{"compound": "SOCl2(ads) on bare cubic-phase TaN(100), distorted", "system": "coverage 0.65 per nm², reacted: split into SO (on Ta) and 2 × Cl (on Ta), 2 S-Cl bonds opened", "method": "r²SCAN+rVV10", "remark": "distant slab atoms move, so it may depend on the cell's size; the thin slab distorts; the surface is metastable, as it has a lower form", "shortest bond from adsorbate S to surface Ta [angstrom]": 2.44, "shortest bond from adsorbate Cl to surface Ta [angstrom]": 2.38, "shortest bond from adsorbate O to surface Ta [angstrom]": 1.96}